Simulation summary

Compound	Space group	Case	Functional	Remark	Result	experiment
PdRu$_3$Ge$_2$Si$_2$	Pm, no. 6	-	PBE	-	electronic density of states near the Fermi level (within about 0.2 eV) 0.442 states/eV per atom	-
Ru$_3$Ir$_2$Co	P$\bar{3}$m1, no. 164	+1.5% strain along the [0001] axis, no transverse cell relaxation	r2SCAN	-	electronic density of states near the Fermi level (within about 0.2 eV) 0.984 states/eV per atom; spin polarization P close to the Fermi level -4.68 %; largest atomic spin magnetic moment 1.939 μ_B	-
TaW2Mo	P2/m	-	PBE	-	electronic density of states near the Fermi level (within about 0.2 eV) 0.377 states/eV per atom; Fermi velocity averaged over the Fermi surface 7.600 10⁵ m/s	-
niobium	Im$\bar{3}$m, no. 229	pressurized to 8 GPa	PW91	-	electronic density of states near the Fermi level (within about 0.2 eV) 1.486 states/eV per atom; Fermi velocity averaged over the Fermi surface 5.719 10⁵ m/s	-
Ag$_3$Cu$_3$Sn$_2$	Pmm2, no. 25	pressurized to 2.5 GPa	AM05	-	electronic density of states near the Fermi level (within about 0.2 eV) 0.267 states/eV per atom	-
PdTeSe	P3m1	-	rev-vdW-DF2	-	electronic density of states near the Fermi level (within about 0.2 eV) 0.486 states/eV per atom	-
CaMnFeP$_2$	I$\bar{4}$m2, no. 119	-	r2SCAN	-	electronic density of states near the Fermi level (within about 0.2 eV) 0.799 states/eV per atom	-
calcite-type iron carbonate	-	fixed MgCO$_3$ cell	LDA	-	electronic density of states near the Fermi level (within about 0.2 eV) 1.011 states/eV per atom; spin polarization P close to the Fermi level -100 %; largest atomic spin magnetic moment 3.552 μ_B	unstrained FeCO3 (calcite type, R-3c): ordered moment 5 μB (for Fe, neutron diffraction)
Ti4CN3	Pmmm	-	PBE	-	electronic density of states near the Fermi level (within about 0.2 eV) 0.387 states/eV per atom	-
gray antimony (Sb)	-	ε$_{biax}$ = +2% in the (0001) plane, all other strains zero	PBE	doubtful	electronic density of states near the Fermi level (within about 0.2 eV) 0.059 states/eV per atom	-
MoPtNiAl$_3$	Amm2, no. 38	-1.2% strain applied along the [100] axis	r2SCAN	-	electronic density of states near the Fermi level (within about 0.2 eV) 0.568 states/eV per atom; E(ε) − E(0) 0.907 meV per atom; stress along the uniaxial loading direction (positive for tension) -1.328 GPa	-
NiAs-type CrTe	P63/mmc	-1.2% biaxial strain in the (11-20) plane	PBEsol	-	electronic density of states near the Fermi level (within about 0.2 eV) 0.718 states/eV per atom; spin polarization P close to the Fermi level 38.05 %; largest atomic spin magnetic moment 2.920 μ_B; E(ε) − E(0) 1.874 meV per atom; mean in-plane stress σ$_∥$ (positive = tensile) -0.811 GPa	unstrained CrTe (NiAs type, P63/mmc): ordered moment 2.45 μB (for Cr)